1. the reaction HCHO* → CH2* + O* on Ru(0001) precovered with 2.0 CH2CHCHCH2 per nm², 1.02 nm² cell: harmonic transition-state theory on r2SCAN+rVV10//rev-vdW-DF2 (remark: the same calculation in rev-vdW-DF2 missed its lab check on clean surfaces' barriers; any barrier to entering the layer is left out) log10 of the reactive sticking coefficient at 300 °C, neglecting site blocking by the layer 0.0
2. gas-phase insertion reaction of SiHCl with BBr₃ giving BBr₂SiHBrCl: CCSD(T)//ωB97X-D3(BJ) 298 K reaction enthalpy -203.0 kJ mol⁻¹
3. amorphous In-Ga-Zn-O (In:Ga:Zn = 4:1:1), O atom (bonded to 2 In and 1 Ga; 1.79 Å from the defect) at interstitial H (charge -1; as a hydroxyl; nearest metals In at 2.6 Å, In at 2.6 Å, In at 2.7 Å, Ga at 3.1 Å and In at 3.1 Å): HSE06 on r2SCAN geometries (remark: such values missed their lab check; a learned potential made the glass; metals trap two of the electrons, and in HSE06 such forms are almost never as stable as charge +1; includes a lasting rearrangement of the glass) ¹⁷O quadrupolar coupling constant C_Q -4.40 MHz
4. ZrO₂ + 6.25 at.% Sr (cation basis), orthorhombic Pbca, antipolar, with 3.12% of O sites empty to balance the dopant charge, epitaxially strained to the (001) plane of the polar phase at -2% biaxial strain, in its own lowest-energy orientation, single Zr₃₀Sr₂O₆₂ SQS: PBEsol (remark: not checked against measurements) ΔE vs. polar Pca21 film -49.3 meV per formula unit